compound, symmetry, system, theory, remark, result
epsilon-TiH2, I4/mmm, "neutral Ti vacancy, under +1.6% of biaxial strain in the (001) plane, 24-atom cell", DFT (PBEsol), "doubtful: the average over energy may be far from the value at the Fermi level itself, and can even change the other way", average DOS within approximately ±0.4 eV of the Fermi level 0.319 states/eV per atom
Pt₃S₂Se₄, P3m1, "neutral platinum vacancy defect (site 2 of 3), 36-atom host supercell", DFT-LDA, -, average DOS within approximately ±0.4 eV of the Fermi level 0.323 states/eV per atom
AgCu, P4/nmm, "cadmium atom occupying a copper lattice site, doped with 25% cadmium", DFT-LDA, -, average DOS within approximately ±0.4 eV of the Fermi level 0.270 states/eV per atom
TiPd₄Te₆Se₄, P3m1, "iodine atom occupying a tellurium lattice site (site 1 of 6), doped with 5.56% iodine", PBE+D3(BJ), -, average DOS within approximately ±0.4 eV of the Fermi level 0.514 states/eV per atom
Sr2TiRuO6, P4/mmm, -, vdW-DF-cx, -, average DOS within approximately ±0.4 eV of the Fermi level 0.377 states/eV per atom
TiLi, Pm3̄m, -, DFT (PBE), -, average DOS within approximately ±0.4 eV of the Fermi level 1.208 states/eV per atom; spin polarisation in the vicinity of the Fermi level -16.91 %; largest local spin magnetic moment μ_spin 0.524 Bohr magnetons
AgCuAl₂, P2/m, "neutral silver vacancy defect, 32-atom host supercell", DFT (PBEsol), -, average DOS within approximately ±0.4 eV of the Fermi level 0.357 states/eV per atom
LiNiP₂O₇, C2, "neutral lithium-on-phosphorus antisite defect, 33-atom host supercell", r2SCAN meta-GGA, -, average DOS within approximately ±0.4 eV of the Fermi level 0.100 states/eV per atom; spin polarisation in the vicinity of the Fermi level -19.98 %; net spin magnetization integrated over the cell 5.001 Bohr magnetons; largest local spin magnetic moment μ_spin 0.975 Bohr magnetons
WGeSi, C2/m, "neutral tungsten vacancy defect, 36-atom host supercell", DFT (PBEsol), -, average DOS within approximately ±0.4 eV of the Fermi level 0.185 states/eV per atom
W₄MoN₅, Amm2, "zirconium atom occupying a tungsten lattice site (site 3 of 4), doped with 25% zirconium", WC, -, average DOS within approximately ±0.4 eV of the Fermi level 0.410 states/eV per atom
Al₂NP, R3̄m, -, revPBE, -, average DOS within approximately ±0.4 eV of the Fermi level 0.196 states/eV per atom
D019 Ti3Ga, P63/mmc, -, DFT (PBEsol), -, average DOS within approximately ±0.4 eV of the Fermi level 1.004 states/eV per atom
CoNiSi₄, C2/m, -, DFT (PBEsol), -, average DOS within approximately ±0.4 eV of the Fermi level 0.183 states/eV per atom
Cd₂SSe, R3̄m, "neutral sulfur vacancy defect, 28-atom host supercell", DFT-LDA, -, average DOS within approximately ±0.4 eV of the Fermi level 0.120 states/eV per atom
TiNb₂TaC₄, P2/m, "neutral tantalum vacancy defect, 32-atom host supercell", DFT (PBEsol), -, average DOS within approximately ±0.4 eV of the Fermi level 0.288 states/eV per atom
In₂Te₃, Immm, "neutral tellurium vacancy defect (site 4 of 4), 30-atom host supercell", DFT (PBE), -, average DOS within approximately ±0.4 eV of the Fermi level 0.438 states/eV per atom